DFT results

Crystal, Symmetry, Case, Theory, Heat of formation [eV atom⁻¹], experiment
CaSnO3, No. 63, -, r2SCAN, -2.47, -
SmVO4, P6222, -, r2SCAN, -3.17, -
Rb2Ba2Ir2O9, No. 164, -, r2SCAN, -1.66, -
MoAl9, No. 176, -, r2SCAN, 0.06, -
Ta5Zn18, P4/mmm, -, r2SCAN, -0.08, -
Zn3MnS4, No. 156, -, r2SCAN, -1.01, -
VCrPt6, No. 225, -, PBE, -0.35, -
BaI2, No. 164, -, r2SCAN+rVV10, -1.99, "BaI2 (Pnma): formation enthalpy = -602 kJ/mol, or -2.08 eV/atom (298 K)"
MgFeRu4Sb2, No. 141, -, r2SCAN+rVV10, -0.20, -
Ca12La, I4/m, -, PBE, 0.03, -
CaAl2ThO6, No. 155, -, HSE06, -3.38, -
Sc3V2Si4, No. 14, -, PBE, -0.70, -
CuI, No. 12, -, vdW-DF-cx, -0.05, "CuI (marshite, F-43m): formation enthalpy = -0.351 eV/atom (298 K)"
PbHfS3, No. 62, -, PBE, -1.16, -
Rb2BaCr2O8, R-3m, -, r2SCAN+rVV10, -2.41, -
MgHfSn, No. 194, -, r2SCAN, -0.14, -
LuCrSe3, No. 70, -, r2SCAN+rVV10, -1.44, -
Ba2MnFeO6, No. 166, -, r2SCAN+U, -2.37, -
CuZn2GaPo4, No. 31, -, r2SCAN, -0.20, -
BaCO3·H2O, No. 11, -, r2SCAN+rVV10, -1.92, -
CrVN2, No. 25, -, r2SCAN+rVV10, -1.10, -
Na2FeCl4, No. 65, -, r2SCAN+rVV10, -1.71, -
NiBeSi, No. 62, spin polarisation off, r2SCAN, -0.29, -
AlCr2WO8, No. 44, -, r2SCAN+U, -2.44, -